A surface Ru atom (bonded to 2 H and 9 Ru, and to Al of the adsorbate; level with the adsorbate-free surface's top heavy atom; one of 2 alike) beside reacted AlMe2(OiPr) (split into C4H10AlO (on Ru) and CH4 (with H from the slab, with no bond to the surface)) on Ru(0001), with a full layer of H in fcc hollows (coverage 0.99 per nm²) was studied in r2SCAN ΔSCF on r2SCAN+rVV10 geometries (remark: its lab check passed, but had no case like this; other products may be lower), where its Ru 3d5/2 core-level binding energy relative to EF (calibrated against one experimental peak) equals 279.66 eV, its Ru 3d5/2 core-level shift with respect to the substrate line equals -0.33 eV, its initial-state part of BE(Ru 3d5/2) − BE(substrate Ru 3d5/2) equals -0.34 eV and its final-state relaxation term in BE(Ru 3d5/2) − BE(substrate Ru 3d5/2) equals 0.01 eV.